Within the RPA on a second structure type (on r2SCAN's orbitals), half-Heusler titanium cobalt antimonide is found to have a ΔE_RPA (ZrBeSi-type phase − this phase) of 359 meV/atom and an absolute energy difference with respect to the ZrBeSi-type polymorph in the random-phase approximation of 359 meV/atom. Within the RPA on a second structure type (on r2SCAN's orbitals), ThIrBi (space group F-43m) is found to have a ΔE_RPA (ZrBeSi-type phase − this phase) of 352 meV/atom. Within the RPA on a second structure type (on r2SCAN's orbitals), LaPtSb (space group F-43m, No. 216) is found to have a ΔE_RPA (ZrBeSi-type phase − this phase) of -35 meV/atom.